First-principles data

- K$_3$Mn$_2$O$_8$ (01-15) surface in R-3m, No. 166: r2SCAN γ$_{surf}$ 0.26 J/m^2
- Cd$_2$TeS (0 1 0) surface in Pna2$_1$, No. 33: r2SCAN+rVV10 γ$_{surf}$ 0.42 J/m^2
- GaGe$_2$Sb (1 1 1) surface in I-42d, No. 122: r2SCAN+rVV10 γ$_{surf}$ 0.90 J/m^2
- Zr$_3$ZnN (0 1 0) surface in Cmcm, No. 63: LDA γ$_{surf}$ 1.92 J/m^2
- KCa$_2$Si$_3$O$_8$(OH) in P-1, No. 2, (1 0 0) facet: r2SCAN γ$_{surf}$ 0.61 J/m^2
- hexagonal MnPtGa in P63/mmc, (10-12) surface: r2SCAN γ$_{surf}$ 1.33 J/m^2
- V (1 0 0) surface in Im-3m, No. 229: PBEsol γ$_{surf}$ 2.70 J/m^2 [experiment: V (bcc, Im-3m): mean surface energy = 2.5 J/m²]
- Li$_3$YPt$_2$ (1 0 -1) surface in C2/m, No. 12: r2SCAN γ$_{surf}$ 0.85 J/m^2